With r2SCAN, we obtain for Hf2Ru2SiGe [P-6m2] (2 + 2 superlattice) a near-Fermi-level density of states (DOS, window half-width ≈ 0.4 eV) of 0.599 states/eV per atom. Calculations on Sc4SbAsS2 [R-3m] (1 + 1 superlattice) with rMS-RPBEl yield a near-Fermi-level density of states (DOS, window half-width ≈ 0.4 eV) of 0.407 states/eV per atom.